Calculated properties

According to r²SCAN+SOC, the neutral Al_Au defect in Y₃Au₂Al in P4/mmm (24-atom cell) has a density of states within about 0.4 eV of the Fermi level of 0.527 states/eV per atom.
According to SevenNet-0 (machine-learned potential), the neutral V_Al defect (2-fold site) in CoAl₃ in P4₂/mnm (32-atom cell, Al-rich) has a formation energy of 0.8 eV.
At the HSE06 level, TiMo₆ in Fmmm (remark: doubtful: it includes the strain energy of another functional's geometry) shows a formation energy of 0.0 eV/atom.
According to PBEsol, a film with its surfaces parallel to the (001) planes of ScVSb (about 13 Å thick (on the ordered crystal's own axes), with Zr for the outermost Sc) has a density of states within about 0.2 eV of the Fermi level of 0.839 states/eV per atom, a spin polarisation near the Fermi level of 2.46 % and a largest spin moment on one atom of 0.302 μB.